DFT results

compound  symmetry  system  functional  remark  result  expt.
Y₄NbV₃Si₄  #121  at the lattice parameters of Sc₄NbV₃Si₄  r2SCAN meta-GGA  -  minimum optical phonon frequency ω_min at the Γ point (imaginary modes negative) 132.2 cm-1  -
cubic KTaO₃  -  (110) biaxial strain, ε = -1.5%  r2SCAN meta-GGA  -  calculated density 7.119 g/cm^3; average nearest-neighbour interatomic distance 2.141 Å; minimum first-shell coordination distance d_min of Ta 1.968 Å; maximum first-shell bond length around tantalum 1.993 Å; strain component in the direction normal to (110) 1.002 %  unstrained KTaO3 (cubic perovskite, Pm-3m): density = 7.012 g/cm³
Mg2FeH6  Fm-3m  at 20 GPa  PET-OMAD-S (machine-learned potential)  -  GH 101.8 GPa; VRH-averaged elastic modulus E 247.9 GPa; elastic stiffness constant C11 297.5 GPa; elastic stiffness constant C12 70.51 GPa; elastic stiffness constant C44 94.66 GPa; Poisson's ratio (Voigt–Reuss–Hill average) 0.217  -
Mg₂LaZn₄  #139  -  DFT (PBEsol)  without LO-TO splitting  top zone-centre optical mode 379 cm-1  -